crystal  symmetry  functional  bulk elastic modulus [GPa]
Au2 In2 Ni3  R-3m  DFT-r2SCAN  136
Cu1 Mg1 O7 P2  P-1  DFT-r2SCAN  66